Computed values

formula; space group; system; method; remark; result
Mo2N; I41/amd; free-standing (100) slab, 0.43 nm thick,, 2 monolayers; PBEsol on rescaled r²SCAN geometries; this method missed its lab check on elements' work functions; work function 4.18 eV
bilayer WS2 (0° twist, sliding from AbA BcB to AbA CaC); -; at 1 GPa vertical pressure, sites listed from the bottom up, capitals for anions; r²SCAN+rVV10; not checked against measurements; "lattice constant (fixed at the lone layer's) 3.173 Å; change in the electrostatic potential step (vacuum above minus below) 136.9 mV; switchable 2D polarization (half the magnitude of the change in the vertical dipole per area) 0.606 pC/m; sliding barrier 19.28 meV per unit cell; sliding barrier per area 2.211 meV/Å²; peak interlayer shear stress 607 MPa"
intermediate in the aqueous oxidation of the Si-H bond of Si(OSiH3)(SiH3)(OH)-H (a cluster model of silicon with oxygen) by peracetic acid; -; "3 further explicit waters, etchant at 1 mol/L, multistep oxidation; at this point: adduct"; ωB97M-V/SMD//B3LYP-D4; -; "Si-H Wiberg bond order (bond to the leaving group) 0.84; intrinsic atomic orbital charge on the central Si 1.25 e; intrinsic atomic orbital charge on the leaving H -0.23 e"
gaseous CrF3⁺; -; triplet, cation of: chromium trifluoride; ωB97X-D3(BJ); -; "harmonic wavenumber (mode 1 of 6 in ascending order) 147 cm-1; harmonic wavenumber (mode 2 of 6 in ascending order) 215 cm-1; harmonic wavenumber (mode 3 of 6 in ascending order) 220 cm-1; harmonic wavenumber (mode 4 of 6 in ascending order) 806 cm-1; harmonic wavenumber (mode 5 of 6 in ascending order) 944 cm-1; harmonic wavenumber (mode 6 of 6 in ascending order) 945 cm-1"
N DB (backed by 2 Si) near the Si(001)/nitrided SiO2 interface; -; depth 2.0 Å in a-SiO2 from interface 2, Fermi level at the Si valence-band maximum, referenced to H2 molecules; HISS; "one site in one model; not checked against measurements"; "formation energy from the H-passivated site (charge 0) 2.96 eV; formation energy from the H-passivated site (charge -1) 3.01 eV"
an isolated pair of neutral Li and Be atoms; -; lowest electronic state found, head-on collision, by centre-of-mass energy; scalar-relativistic ωB97M-V; not checked against measurements; distance of closest approach (at 1000 eV) 0.1049 Å
single Ru atom on freestanding 1T-HfS2 monolayer with one S vacancy in the top S layer; -; adatom arriving from the upper side, at its relaxed position; r²SCAN+rVV10; -; "Bader charge of Ru -0.43 e; Hirshfeld moment of Ru 1.61 μB; net spin moment 2 μB; shortest Ru-S distance 2.54 Å; shortest Ru-Hf distance 2.58 Å"
HfCl4 on the 2×1 reconstructed Si(100) surface terminated by one H per dimer atom; -; undissociated, 0.85 molecules/nm²; rev-vdW-DF2//r²SCAN+rVV10; not checked against measurements; adsorption energy (negative if bound) -0.43 eV
non-crystalline In-Zn oxide of metal composition In:Zn = 1:5; -; "O atom (neighbours Zn at 1.90 Å (which has 4 O), Zn at 1.93 Å (4 O), Zn at 2.05 Å (4 O), In at 2.30 Å (5 O); 2.5 Å from the defect) at interstitial H (charge 0; as H on metal; nearest metals Zn at 1.8 Å, In at 2.0 Å, Zn at 2.8 Å, Zn at 2.9 Å and Zn at 3.0 Å)"; LAK on r²SCAN geometries; "a learned potential made the glass; the structure isn't a minimum in HSE06; this form is never the stable one in HSE06"; "net s spin on the atom (in its PAW sphere) 0.004 electrons; net p spin on the atom (in its PAW sphere) 0.069 electrons"
SiFI3 on Si-terminated hexagonal MoSi2(10-11); -; -; rev-vdW-DF2; this method missed its lab check on binding energies; "harmonic free energy of adsorption at 10 Pa (200 °C) 0.66 eV; harmonic free energy of adsorption at 10 Pa (300 °C) 0.93 eV; harmonic free energy of adsorption at 10 Pa (400 °C) 1.20 eV"
β-Ga2O3:H (C2/m, [H] = 9.5×10²⁰ cm⁻³, on 1.67% of O sites); -; ordered neutral dopants, 3 Ga neighbors (1 tetrahedral), undoped-host lattice (r2SCAN), site sym. m, w/o SOC; LAK on r²SCAN geometries; "not checked against measurements; another form is close in energy, and other methods may prefer it; the Fermi level is uncertain"; Fermi level above the conduction band edge 0.844 eV
beryllium-doped Hf0.5Zr0.5O2 in the polar Pca2_1 phase, Be on 3.12% of cation sites with compensating V_O on 1.56% of O sites; -; (111) film, equibiaxial strain -2%, one SQS realization, cell contents Zr16Hf15BeO63; r²SCAN+rVV10; -; "density 8.156 g/cm³; effective polar phonon frequency 315 cm-1"